{"compound": "Ti adatom on a freestanding InSe monolayer", "method": "HSE06 hybrid DFT", "remark": "such sites, shapes and spins missed their lab check", "vertical height of Ti above the outermost atomic layer of the monolayer, charge state +1 [Å]": 0.52, "Ti Bader charge, charge state +1 [e]": 1.33, "nearest-neighbour Ti–Se distance in charge state 0 [Å]": 2.56, "vertical height of Ti above the outermost atomic layer of the monolayer, charge state 0 [Å]": 0.46, "Ti Bader charge, charge state 0 [e]": 1.19, "overall spin moment when the charge is -1 [Bohr magnetons]": 1}